Calculated properties

Within vdW-DF, AgO₄I in #121 (+2% biaxial strain in the (001) plane) is found to have a lowest optical phonon at the zone centre (negative if imaginary) of 67.45 cm⁻¹.
Within TPSS, K₂S₃ (potassium trisulfide) in #36 is found to have a hole mass (harmonic mean over directions) of 2.851 m_e.
Within PBE, ordered In₀.₇₅Al₀.₂₅N in #160 (+1.6% biaxial strain in the (0001) plane, other dimensions held) is found to have a mean distance to the nearest neighbour of 2.091 Å, a shortest distance from Al to its first shell of neighbours of 1.885 Å and a longest distance from Al to its first shell of neighbours of 2.093 Å.
NiZnSn₂ intermetallic in #164 was studied in PW91, where its calculated band gap equals 0.0 eV.
Within PBEsol, an isolated sheet of ordered Bi₂Se₀.₅Te₂.₅ (+3.6% uniaxial strain in its plane, at right angles to a shortest lattice vector) is found to have a transverse strain in the plane of -0.767 %.
Within MACE-MPA-0 (machine-learned potential), Ca₂WTeO₈ in #82 (-1% biaxial strain in the (100) plane) is found to have an energy relative to the unstrained cell of 0.658 meV/atom and a mean in-plane stress, positive in tension of -0.677 GPa.
InGaSb2 in P3m1 (+5.4% shear strain between [1-100] and [0001]) was studied in SevenNet-l3i5 (machine-learned potential), where its energy relative to the unstrained cell equals 3.689 meV/atom and its shear stress equals 0.659 GPa.
CuV2S4 in Fd-3m (at 6 GPa) was studied in PBEsol, where its net moment equals 0.0 μB/atom.